## wurtzite aluminum nitride, Y_{Al}-Sc_{Al}, lowest-energy structure taken separately for each charge
HSE06 results
remark: the pair may not be bound; a charge isn't stable at this strain; not checked against measurements
strain-induced shift in formation energy under +2% in-plane biaxial strain on (001), q = +1, E_F = E_VBM: -800 meV